RuRhNi2Cu8 (space group I4/mmm) by MACE-MPA-0 (machine-learned potential) -> Hill shear modulus 57.81 GPa, polycrystalline Young's modulus (Hill) 154.1 GPa, C11 209.3 GPa, C12 133.3 GPa, C13 135.0 GPa, C33 169.0 GPa
ordered InTe0.5Se0.5 (space group P3m1, trigonal) by rev-vdW-DF2 -> Hill shear modulus 13.44 GPa, polycrystalline Young's modulus (Hill) 34.00 GPa, C11 53.91 GPa, C12 18.05 GPa, C13 13.27 GPa, C33 30.06 GPa
ordered Zn0.5Cd0.5Te (space group P-4m2, tetragonal) by MACE-MPA-0 (machine-learned potential) -> Hill shear modulus 15.45 GPa, polycrystalline Young's modulus (Hill) 41.03 GPa, C11 64.53 GPa, C12 18.44 GPa, C13 34.16 GPa, C33 55.64 GPa
KMn4As3 (potassium manganese arsenide) (space group P4/mmm, tetragonal) by PET-OMat-S (machine-learned potential) (remark: doubtful: it relaxed to a cell whose proportions differ from the given one's by over 8%) -> Hill shear modulus 25.33 GPa, polycrystalline Young's modulus (Hill) 63.13 GPa, C11 90.77 GPa, C12 22.25 GPa, C13 29.48 GPa, C33 45.87 GPa
Ti-Rh-Co compound Ti4RhCo3 (space group P4/mmm, tetragonal) by MACE-MPA-0 (machine-learned potential) -> Hill shear modulus 31.77 GPa, polycrystalline Young's modulus (Hill) 89.55 GPa, C11 195.4 GPa, C12 142.1 GPa, C13 157.2 GPa, C33 177.9 GPa
Na2HgSnS2Te2 (space group Fmm2, orthorhombic) by PET-MAD-S 1.6 (machine-learned potential) -> Hill shear modulus 6.68 GPa, polycrystalline Young's modulus (Hill) 18.55 GPa, ν_VRH 0.389, longitudinal sound velocity vl (polycrystalline) 2.899 km s⁻¹, aggregate shear-wave velocity VS 1.234 km s⁻¹, Debye temperature from elastic constants 130.2 K
Pb2AlNbO6 (lead aluminum niobium oxide) (space group Fm-3m, cubic) by optB88-vdW -> Hill shear modulus 90.68 GPa, polycrystalline Young's modulus (Hill) 231.4 GPa, C11 265.4 GPa, C12 125.8 GPa, C44 108.0 GPa
Cs2Pt4SeS5 (space group Cm, monoclinic) by PET-OMat-S (machine-learned potential) -> Hill shear modulus 13.76 GPa, polycrystalline Young's modulus (Hill) 35.34 GPa, ν_VRH 0.284, longitudinal sound velocity vl (polycrystalline) 2.641 km s⁻¹, aggregate shear-wave velocity VS 1.450 km s⁻¹, Debye temperature from elastic constants 160.0 K
Fe-Ni compound FeNi7 (space group P-6m2, hexagonal) by DFT (PBEsol) -> Hill shear modulus 93.90 GPa, polycrystalline Young's modulus (Hill) 247.5 GPa, C11 373.1 GPa, C12 168.0 GPa, C13 137.2 GPa, C33 406.0 GPa
Nb-Ag compound NbAg4 (space group C2/m, monoclinic) by PET-OMat-S (machine-learned potential) -> Hill shear modulus 27.18 GPa, polycrystalline Young's modulus (Hill) 75.42 GPa, ω_max(Γ) of the simulation cell 182.2 cm^-1, ν_VRH 0.387, longitudinal sound velocity vl (polycrystalline) 3.885 km s⁻¹, aggregate shear-wave velocity VS 1.667 km s⁻¹
C14H4F6N4 (space group P-1, triclinic) by rVV10 -> Hill shear modulus 5.53 GPa, polycrystalline Young's modulus (Hill) 14.80 GPa, ν_VRH 0.337
Li2MnGeSe4 (space group I-42m, tetragonal) by DFT (PBEsol) -> Hill shear modulus 13.09 GPa, polycrystalline Young's modulus (Hill) 35.26 GPa, C11 54.33 GPa, C12 40.11 GPa, C13 29.01 GPa, C33 46.09 GPa
Sc3PtGa5 (space group P-62m) by MACE-MPA-0 (machine-learned potential) -> Hill shear modulus 50.63 GPa, polycrystalline Young's modulus (Hill) 129.2 GPa, C11 150.8 GPa, C12 57.38 GPa, C13 75.54 GPa, C33 147.3 GPa
Nb-Sn compound Nb7Sn (space group I4/mmm, tetragonal) by MACE-MPA-0 (machine-learned potential) -> Hill shear modulus 38.83 GPa, polycrystalline Young's modulus (Hill) 108.6 GPa, C11 232.7 GPa, C12 171.5 GPa, C13 145.8 GPa, C33 214.9 GPa
YScMg6 (space group P4/mmm) by PET-MAD-S 1.6 (machine-learned potential) -> Hill shear modulus 17.82 GPa, polycrystalline Young's modulus (Hill) 46.71 GPa, C11 52.76 GPa, C12 31.76 GPa, C13 38.84 GPa, C33 44.91 GPa
BaMoSe3 (barium molybdenum selenide) (space group Pm-3m, cubic) by DFT (PBEsol) (remark: doubtful) -> Hill shear modulus 27.43 GPa, polycrystalline Young's modulus (Hill) 74.18 GPa, C11 116.6 GPa, C12 67.26 GPa, ν_VRH 0.352, longitudinal sound velocity vl (polycrystalline) 4.386 km s⁻¹
C22H12O4 (space group P-1) by r²SCAN+D3(BJ) -> Hill shear modulus 5.41 GPa, polycrystalline Young's modulus (Hill) 14.10 GPa, ν_VRH 0.303
Cd5S4Te (space group I-4) by SevenNet-0 (machine-learned potential) -> Hill shear modulus 12.26 GPa, polycrystalline Young's modulus (Hill) 33.72 GPa, C11 58.91 GPa, C12 37.07 GPa, C13 40.40 GPa, C33 53.33 GPa
ZrWCSi (space group R3m) by MACE-MPA-0 (machine-learned potential) -> Hill shear modulus 58.12 GPa, polycrystalline Young's modulus (Hill) 151.4 GPa, C11 237.1 GPa, C12 91.35 GPa, C13 92.52 GPa, C33 152.4 GPa
BaSbO3 (space group C2/m, monoclinic) by DFT (PBEsol) (remark: doubtful: the cell is unstable against strain in DFT) -> Hill shear modulus 30.81 GPa, polycrystalline Young's modulus (Hill) 86.08 GPa, ν_VRH 0.397, longitudinal sound velocity vl (polycrystalline) 5.158 km s⁻¹, aggregate shear-wave velocity VS 2.133 km s⁻¹, Debye temperature from elastic constants 291.0 K
ordered Hf0.5Zr0.5Al2 (space group F-43m, cubic) by PET-OMAD-S (machine-learned potential) -> Hill shear modulus 83.73 GPa, polycrystalline Young's modulus (Hill) 200.8 GPa, C11 233.2 GPa, C12 50.06 GPa, C44 78.89 GPa, ν_VRH 0.199
Sc5Ta4S (scandium tantalum sulfide) (space group I4/mmm, tetragonal) by DFT (r2SCAN) -> Hill shear modulus 52.71 GPa, polycrystalline Young's modulus (Hill) 132.9 GPa, C11 161.7 GPa, C12 75.96 GPa, C13 59.72 GPa, C33 129.1 GPa
Ca-Pt-In-Sn compound CaPt4In2Sn (space group R-3m, rhombohedral) by PET-OMat-S (machine-learned potential) (remark: doubtful: it relaxed to a cell whose proportions differ from the given one's by over 8%) -> Hill shear modulus 16.15 GPa, polycrystalline Young's modulus (Hill) 45.35 GPa, C11 159.2 GPa, C12 120.7 GPa, C13 68.84 GPa, C33 59.80 GPa
CrTiNbN3 (space group I4mm) by DFT (PBEsol) (remark: not the ground state) -> Hill shear modulus 147.1 GPa, polycrystalline Young's modulus (Hill) 377.2 GPa, C11 490.4 GPa, C12 237.7 GPa, C13 136.1 GPa, C33 594.1 GPa